Computed values

Task: estimate the DFT-r2SCAN result for Ca₂PdSi₃ (calcium palladium silicide) [#191].
Answer: EFG tensor eigenvalue Vzz for Pd 18.0 ×10²¹ V/m², Pd-site field-gradient asymmetry parameter 0.00, unsigned quadrupole coupling constant (QCC) of Pd 287 MHz, highest Pd NQR frequency 86.0 MHz, EFG tensor eigenvalue Vzz for Si -2.39 ×10²¹ V/m² and Si-site field-gradient asymmetry parameter 0.47